First-principles data

At the rev-vdW-DF2 level, TaMoB (Cmcm) (remark: doubtful: it includes the strain energy of another functional's geometry) shows a ΔHf of -0.57 eV per atom.
At the SevenNet-0 (machine-learned potential) level, AgAlSnSe4 (Imma) shows a ΔHf of -0.49 eV per atom.